Computed values

- AuNi<sub>2</sub>Sn [#38]: MACE-MPA-0 (machine-learned potential) compression modulus 128 GPa